According to DFT-r2SCAN, an O atom (bonded to 1 In, 2 Ga and 1 Zn; 3.90 Å from the defect) at interstitial H (charge +1; as a hydroxyl; nearest metals Zn at 2.5 Å, In at 2.6 Å, Zn at 2.6 Å, In at 2.8 Å and In at 3.0 Å) in underdense amorphous InGaZnO4 of density 4.75 g/cm³ (remark: not checked against measurements; a learned potential made the glass; without the cell's charged background, about 0.2 eV higher per unit of positive charge; with the core hole its sign may differ) has an initial-state O 1s binding-energy shift (relative to its element's mean in the defect-free film) of 0.83 eV and an initial-state O 1s binding-energy shift (relative to the same atom without the defect) of 0.24 eV.
According to rev-vdW-DF2//r2SCAN+rVV10, H2 adsorbed on a full inhibitor layer of butylphosphonic acid (bound by BuPO3H2 + OH* → PC4H10O3* + H2O; 3.4 per nm²) on amorphous SiO2 surface with an OH density of 4.1 nm⁻² (1.45 nm² supercell) (remark: r2SCAN+rVV10 missed its lab check on layers' densities and losses; one patch of a glass that a learned potential made; the slab has a lower form) has a molecular adsorption energy (negative if bound) of -0.11 eV.